First-principles data

[rev-vdW-DF2] InZrMgC (P-6m2, #187): density of states N(E) averaged over approximately E_F ± 0.4 eV = 0.287 states/eV per atom
[RPBE] HfTiSi4 (F222), Nb substituting for Ti, 1 in 6: density of states N(E) averaged over approximately E_F ± 0.4 eV = 0.324 states/eV per atom
[RPBE] Au (Im-3m): density of states N(E) averaged over approximately E_F ± 0.4 eV = 0.298 states/eV per atom
[optB86b-vdW] WOs2Al (Fm-3m), Pb substituting for Al, 1 in 8 (remark: doubtful): density of states N(E) averaged over approximately E_F ± 0.4 eV = 0.660 states/eV per atom
[r²SCAN] Co7Fe9 (Pm-3m, #221): density of states N(E) averaged over approximately E_F ± 0.4 eV = 0.298 states/eV per atom, spin polarization around the Fermi energy = -12.23 %, largest local spin magnetic moment μ_spin = 3.028 Bohr magnetons
[GGA-PBEsol] Ti4Si3Ge (P2/m), neutral Ti vacancy (site 2 of 2), 32-atom cell: density of states N(E) averaged over approximately E_F ± 0.4 eV = 0.633 states/eV per atom
[GGA-PBE] TaNbC2 (P-6), Pb substituting for Ta (3-fold site), 16.7% Pb: density of states N(E) averaged over approximately E_F ± 0.4 eV = 0.411 states/eV per atom
[GGA-PBE] tantalum(IV) carbide (P6_3mc, #186), neutral vacant Ta site (site 2 of 2), 32-atom supercell: density of states N(E) averaged over approximately E_F ± 0.4 eV = 0.382 states/eV per atom
[AM05] Ga3Mg3K2 (R3m, #160): density of states N(E) averaged over approximately E_F ± 0.4 eV = 0.312 states/eV per atom
[r2SCAN+D3(BJ)] Cu2Al3 (P-3m1), neutral Cu interstitial, 45-atom cell: density of states N(E) averaged over approximately E_F ± 0.4 eV = 0.216 states/eV per atom
[WC] ZnAg3 (Pm-3m, #221), neutral Zn on the Ag site, 32-atom supercell: density of states N(E) averaged over approximately E_F ± 0.4 eV = 0.280 states/eV per atom
[PW91] LiNa2 (P-3m1, #164): density of states N(E) averaged over approximately E_F ± 0.4 eV = 0.474 states/eV per atom
[r²SCAN] Hf4TaVNb2N8 (Fmm2): density of states N(E) averaged over approximately E_F ± 0.4 eV = 0.351 states/eV per atom, mixing energy relative to Hf2TaNbN4 and Hf2VNbN4 in the Pmm2 structure = -5.036 meV per atom
[LAK] GaNb4Se8 (F-43m) (remark: doubtful): density of states N(E) averaged over approximately E_F ± 0.4 eV = 0.470 states/eV per atom
[GGA-PBEsol] NiPtIr2Si4 (Pm, #6): density of states N(E) averaged over approximately E_F ± 0.4 eV = 0.229 states/eV per atom
[r²SCAN] SnSi2Ge3 (P3m1, #156), In substituting for Si (site 2 of 2), 1 out of 8: density of states N(E) averaged over approximately E_F ± 0.4 eV = 0.125 states/eV per atom
[GGA-PBE] AlNi6Si (P4/mmm, #123) (remark: doubtful): density of states N(E) averaged over approximately E_F ± 0.4 eV = 0.727 states/eV per atom, spin polarization around the Fermi energy = -20.49 %
[RPBE] AuCu3-type Ga3Lu, Ta substituting for Lu, Ta doping level: 25% (remark: doubtful: the k-mesh, or the interpolation on it, may be too coarse): density of states N(E) averaged over approximately E_F ± 0.4 eV = 0.332 states/eV per atom
[GGA-PBEsol] Nb2C (Pnma): density of states N(E) averaged over approximately E_F ± 0.4 eV = 0.486 states/eV per atom
[GGA-PBEsol] Ru3Sb (Pm-3m), neutral Sb-on-Ru antisite, 32-atom cell: density of states N(E) averaged over approximately E_F ± 0.4 eV = 1.351 states/eV per atom
[r²SCAN] MoTiN2 (P-6m2, #187), Sn substituting for Mo, Sn doping level: 12.5%: density of states N(E) averaged over approximately E_F ± 0.4 eV = 0.463 states/eV per atom
[r²SCAN] Hf2SSe2Te, two-dimensional (2D) nanosheet: density of states N(E) averaged over approximately E_F ± 0.4 eV = 0.076 states/eV per atom
[GFN1-xTB (tight binding)] MoSi3C4 (Cm), neutral C-on-Si antisite (site 5 of 6), 32-atom cell: density of states N(E) averaged over approximately E_F ± 0.4 eV = 0.300 states/eV per atom
[GGA-PBE] Ni3CoSi8 (Cmmm, #65), Ag substituting for Ni (site 1 of 2), 1 out of 6: density of states N(E) averaged over approximately E_F ± 0.4 eV = 0.280 states/eV per atom
[vdW-DF] TaSnSe4 (P-3m1) (remark: doubtful): density of states N(E) averaged over approximately E_F ± 0.4 eV = 0.550 states/eV per atom
[r2SCAN+rVV10] Mo4NbZrS12 (Cm, #8): density of states N(E) averaged over approximately E_F ± 0.4 eV = 0.394 states/eV per atom, mixing energy relative to NbMo2S6 and ZrMo2S6 in the Cm structure = 2.525 meV per atom
[GGA-PBEsol] MgAl2 (I41/amd), Si substituting for Al, under +1.5% of biaxial strain in the (001) plane, 1 in 16: density of states N(E) averaged over approximately E_F ± 0.4 eV = 0.400 states/eV per atom
[GGA-PBEsol] hexagonal FeTe (P63/mmc), (11-20) surface, 6.0 Å film: density of states N(E) averaged over approximately E_F ± 0.4 eV = 1.210 states/eV per atom, spin polarization around the Fermi energy = -43.30 %, largest local spin magnetic moment μ_spin = 2.061 Bohr magnetons
[AM05] SnSi4C3Ge2 (Cm, #8): density of states N(E) averaged over approximately E_F ± 0.4 eV = 0.165 states/eV per atom
[GGA-PBE] Co4NbTi (F-43m, #216), neutral Co on the Ti site, 24-atom supercell: density of states N(E) averaged over approximately E_F ± 0.4 eV = 1.509 states/eV per atom, spin polarization around the Fermi energy = -21.31 %, largest local spin magnetic moment μ_spin = 1.190 Bohr magnetons
[PBE+D3(BJ)] TaBiSe4 (P-6m2, #187), Mg substituting for Bi, -1.5% biaxial strain in the (0001) plane, 1/4 doping: density of states N(E) averaged over approximately E_F ± 0.4 eV = 0.652 states/eV per atom
[r²SCAN] GeIn2Te4, two-dimensional (2D) nanosheet: density of states N(E) averaged over approximately E_F ± 0.4 eV = 0.237 states/eV per atom